## TiAu<sub>4</sub> (I4/m, no. 87)
PBEsol+DMFT results
largest lasting magnetic moment of any d shell in the paramagnetic regime: 0.331 μ_B
maximum instantaneous local moment of a d shell: 1.684 μ_B
quasiparticle mass enhancement 1/Z: 1.279